First-principles data

monoclinic Y6Bi2Sb3Te [C2/m], neutral antimony self-interstitial (Sb_i), 36-atom cell, from the pure elements | PET-OMAD-S (machine-learned potential) | energy of formation: 3.4 eV
monoclinic Na2AcYS4 [P2/m], neutral vacant actinium site (VAc), 32-atom cell, from the pure elements | MACE-MPA-0 (machine-learned potential) | energy of formation: 8.5 eV
rhombohedral ScBiO3 [R-3], neutral vacant bismuth site (VBi), 30-atom cell, from the pure elements | PET-OMat-S+D3(BJ) (machine-learned potential) | energy of formation: 4.4 eV
rhombohedral CoNi4 [R-3m], neutral vacant nickel site (VNi) (next to 3 Co and 9 Ni), 35-atom cell, Co-rich | MACE-MPA-0 (machine-learned potential) | energy of formation: 1.7 eV
monoclinic IrPt4Pd3 [C2/m], neutral vacant palladium site (VPd) (next to 4 Pd and 8 Pt), 32-atom cell, from the pure elements | optB88-vdW (remark: doubtful: it includes the strain energy of another functional's geometry) | energy of formation: 1.0 eV
cubic RuAl12 [Im-3], neutral vacant aluminum site (VAl), 26-atom cell, Al-rich | PET-OMAD-S (machine-learned potential) | energy of formation: 0.7 eV
Zr2AuC [P63/mmc], neutral Zr vacancy, 32-atom cell, from the pure elements | r²SCAN | energy of formation: 4.3 eV
V2Ir9Cu [P4/mmm], neutral V-on-Cu antisite, 48-atom cell, from the pure elements | PET-OMAD-S (machine-learned potential) | energy of formation: -2.3 eV
rhombohedral Mg2IrCu3 [R-3m], neutral interstitial boron (B_i), 24-atom cell, from the pure elements | mBEEF (remark: doubtful: it includes the strain energy of another functional's geometry) | energy of formation: 1.2 eV
monoclinic TiSi3O8 [C2], neutral vacant silicon site (VSi) (site 1 of 2), 24-atom cell, from the pure elements | SevenNet-0 (machine-learned potential) | energy of formation: 14.8 eV
trigonal YScSe2 [P-3m1], neutral vacant selenium site (VSe), 36-atom cell, from the pure elements | optB88-vdW (remark: doubtful: it includes the strain energy of another functional's geometry) | energy of formation: 4.6 eV
trigonal Pd2SnSe3 [P-3], neutral vacant selenium site (VSe), 36-atom cell, from the pure elements | HSE06 (remark: doubtful: it includes the strain energy of another functional's geometry) | energy of formation: 0.9 eV
ferropseudobrookite (FeTi2O5), neutral oxygen self-interstitial (O_i), 48-atom cell, from the pure elements | HSE06 (remark: doubtful: it includes the strain energy of another functional's geometry) | energy of formation: 1.0 eV
Sr2Pt4Ga3Sb [P-4m2], neutral Sb-on-Ga antisite (4-fold site), 30-atom cell, from the pure elements | r²SCAN | energy of formation: 0.6 eV
rhombohedral Ba4SiGe [R-3m], neutral vacant barium site (VBa) (next to 3 Ge and 1 Si), 24-atom cell, from the pure elements | r2SCAN+D3(BJ)-ATM | energy of formation: 2.2 eV
monoclinic In5Ga3As8 [Pm], neutral vacant arsenic site (VAs) (site 5 of 8), 32-atom cell, from the pure elements | PET-OMat-S (machine-learned potential) | energy of formation: 2.2 eV
tetragonal HfZr2Zn3 [P4/mmm], neutral interstitial oxygen (O_i), 24-atom cell, from the pure elements | PBEsol | energy of formation: -3.6 eV
Pt2SSe3, neutral vacant selenium site (VSe) (site 6 of 6) in a sheet, 36-atom cell, from the pure elements | HSE06 | energy of formation: 2.2 eV
cubic Ir7In [Fm-3m], neutral vacant iridium site (VIr) (next to 12 Ir), 32-atom cell, Ir-rich | optB88-vdW (remark: doubtful: it includes the strain energy of another functional's geometry) | energy of formation: 2.4 eV
tetragonal Mg4SnSb [P4/mmm], neutral interstitial carbon (C_i), 48-atom cell, from the pure elements | PBEsol | energy of formation: 1.3 eV
Sr2YAsO6 [R-3], neutral O vacancy, 30-atom cell, from the pure elements | r²SCAN | energy of formation: 4.7 eV
RhCu2In [I-4m2], neutral In-on-Rh antisite, 32-atom cell, from the pure elements | r²SCAN | energy of formation: 1.6 eV
InAlPAs [P-4m2], neutral As-on-P antisite, 32-atom cell, from the pure elements | r²SCAN | energy of formation: 0.1 eV
Y3CuO [Cmcm], neutral Y-on-Cu antisite, 30-atom cell, from the pure elements | BEEF-vdW (remark: doubtful: it includes the strain energy of another functional's geometry) | energy of formation: 2.3 eV